DFT results

compound	symmetry	theory	result
BaPd$_4$In$_4$	I4/m, No. 87	r2SCAN	Drude plasma energy ħΩ_p 4.53 eV; rms band velocity at the Fermi level 7.14 ×10⁵ m/s; interconnect figure of merit ρλ 18.9 ×10⁻¹⁶ Ω m²; min. plasma freq. 3.75 eV; ħω_p (max) 5.77 eV; electrical resistivity times electron mean free path (ρ·λ) for transport along the best axis 12.3 ×10⁻¹⁶ Ω m²
CrNi$_5$Ir$_6$	C2/m, No. 12	r2SCAN	Drude plasma energy ħΩ_p 4.60 eV; rms band velocity at the Fermi level 3.22 ×10⁵ m/s; interconnect figure of merit ρλ 8.23 ×10⁻¹⁶ Ω m²; min. plasma freq. 4.13 eV; ħω_p (max) 5.27 eV; electrical resistivity times electron mean free path (ρ·λ) for transport along the best axis 6.55 ×10⁻¹⁶ Ω m²
CaMgAu$_2$Al	I-4m2, No. 119	r2SCAN	Drude plasma energy ħΩ_p 5.83 eV; rms band velocity at the Fermi level 7.52 ×10⁵ m/s; interconnect figure of merit ρλ 11.7 ×10⁻¹⁶ Ω m²; min. plasma freq. 5.30 eV; ħω_p (max) 6.08 eV; electrical resistivity times electron mean free path (ρ·λ) for transport along the best axis 10.3 ×10⁻¹⁶ Ω m²
Ni$_2$TiS$_3$	P2$_1$/m, No. 11	r2SCAN+rVV10	Drude plasma energy ħΩ_p 1.82 eV; rms band velocity at the Fermi level 2.26 ×10⁵ m/s; interconnect figure of merit ρλ 35.9 ×10⁻¹⁶ Ω m²; min. plasma freq. 0.52 eV; ħω_p (max) 2.98 eV; electrical resistivity times electron mean free path (ρ·λ) for transport along the best axis 13.7 ×10⁻¹⁶ Ω m²
Au$_7$Zn$_2$Ga	C2/c, No. 15	r2SCAN	Drude plasma energy ħΩ_p 5.97 eV; rms band velocity at the Fermi level 9.31 ×10⁵ m/s; interconnect figure of merit ρλ 13.6 ×10⁻¹⁶ Ω m²; min. plasma freq. 5.67 eV; ħω_p (max) 6.28 eV; electrical resistivity times electron mean free path (ρ·λ) for transport along the best axis 12.4 ×10⁻¹⁶ Ω m²
Li$_3$Au$_4$Al	I4/mmm, No. 139	r2SCAN	Drude plasma energy ħΩ_p 7.68 eV; rms band velocity at the Fermi level 11.5 ×10⁵ m/s; interconnect figure of merit ρλ 9.91 ×10⁻¹⁶ Ω m²; min. plasma freq. 7.63 eV; ħω_p (max) 7.70 eV; electrical resistivity times electron mean free path (ρ·λ) for transport along the best axis 9.67 ×10⁻¹⁶ Ω m²
Ca$_2$AuGa$_3$	Fmmm, No. 69	r2SCAN	Drude plasma energy ħΩ_p 4.84 eV; rms band velocity at the Fermi level 6.95 ×10⁵ m/s; interconnect figure of merit ρλ 15.8 ×10⁻¹⁶ Ω m²; min. plasma freq. 4.16 eV; ħω_p (max) 5.94 eV; electrical resistivity times electron mean free path (ρ·λ) for transport along the best axis 10.2 ×10⁻¹⁶ Ω m²
MgNbNi$_2$	P4/mmm, No. 123	r2SCAN	Drude plasma energy ħΩ_p 5.14 eV; rms band velocity at the Fermi level 4.83 ×10⁵ m/s; interconnect figure of merit ρλ 9.46 ×10⁻¹⁶ Ω m²; min. plasma freq. 4.20 eV; ħω_p (max) 5.55 eV; electrical resistivity times electron mean free path (ρ·λ) for transport along the best axis 7.80 ×10⁻¹⁶ Ω m²
La$_5$YS$_6$	C2/m, No. 12	r2SCAN	Drude plasma energy ħΩ_p 5.18 eV; rms band velocity at the Fermi level 6.60 ×10⁵ m/s; interconnect figure of merit ρλ 12.8 ×10⁻¹⁶ Ω m²; min. plasma freq. 5.10 eV; ħω_p (max) 5.26 eV; electrical resistivity times electron mean free path (ρ·λ) for transport along the best axis 12.6 ×10⁻¹⁶ Ω m²
Ca2Ag5Au4	Fmmm	r2SCAN	Drude plasma energy ħΩ_p 5.10 eV; rms band velocity at the Fermi level 8.43 ×10⁵ m/s; interconnect figure of merit ρλ 16.8 ×10⁻¹⁶ Ω m²; min. plasma freq. 4.36 eV; ħω_p (max) 5.99 eV; electrical resistivity times electron mean free path (ρ·λ) for transport along the best axis 12.5 ×10⁻¹⁶ Ω m²
FeCu$_4$Al$_5$	P4/mmm, No. 123	r2SCAN	Drude plasma energy ħΩ_p 5.03 eV; rms band velocity at the Fermi level 8.01 ×10⁵ m/s; interconnect figure of merit ρλ 17.1 ×10⁻¹⁶ Ω m²; min. plasma freq. 2.78 eV; ħω_p (max) 5.83 eV; electrical resistivity times electron mean free path (ρ·λ) for transport along the best axis 13.3 ×10⁻¹⁶ Ω m²
Eu3Ni4Ga4	I-43m	r2SCAN	Drude plasma energy ħΩ_p 1.89 eV; rms band velocity at the Fermi level 1.90 ×10⁵ m/s; interconnect figure of merit ρλ 28.9 ×10⁻¹⁶ Ω m²